Simulation summary

* B8 BaO, at 8 GPa: HSE mean electron mass 0.50 m_e; vs experimental value: BaO (phase not stated) at ambient pressure: electron mass = 0.86 m_e (500 to 700 K, polaron, Hall mobility)
* NaTlO (space group Pmmn): vdW-DF-C09 (remark: doubtful) mean electron mass 0.36 m_e
* BeSiN2 (space group Pca21, no. 29): r²SCAN mean electron mass 0.51 m_e
* Rb2ZnGeSe4 (space group P42/mcm, no. 132): GGA-PBEsol mean electron mass 0.44 m_e
* In2AsPS6 (space group Pmmm): GGA-PBEsol (remark: doubtful) mean electron mass 0.66 m_e
* Li2SiSO6 (space group R3): GGA-PBEsol mean electron mass 0.97 m_e
* C8H18N2Te4 (space group C2/m, no. 12), at 2 GPa: r2SCAN+D3(BJ) mean electron mass 1.21 m_e
* Be2ZnHg5S8 (space group C2): r²SCAN mean electron mass 0.14 m_e